According to r²SCAN+rVV10, an m-Hf₀.₅Zr₀.₅O₂ (1̄11) slab in vacuum (P21/c, 6 cation layers) (cations ordered in alternating Hf and Zr planes, 2 H₂O per surface, in-plane cell area 44 Å²) (remark: not checked against measurements; sensitive to the arrangement of H) has a mean d(cation–OH) for OH bonded to 2 cations on the face with higher E_vac of 2.20 Å, a mean Bader charge on OH coordinated to 2 cations on the higher-vacuum-level side of -0.69 e, a mean bond distance of H₂O attached to 1 cation on the side with the higher vacuum level of 2.31 Å and a ⟨q_Bader⟩ for H₂O coordinated by 1 cation on the higher-E_vac surface of 0.01 e.